DFT-PBEsol gives the band of the Ge-O stretch of OH bonded to Ge (one mode per cell) at the reacting site before the step Ge-O-H* + HfCl4 → Ge-O-HfCl3* + HCl (earlier: GeCl4 binds at O-H and loses Cl as HCl, then H2O replaces the grafted group's Cl with OH, releasing HCl (three times)) on α-cristobalite SiO2(101) surface with 4.9 single silanol groups per nm² (A_cell = 1.6 nm²) (remark: such values missed their lab check in r2SCAN+rVV10) a harmonic frequency of 708 cm^-1.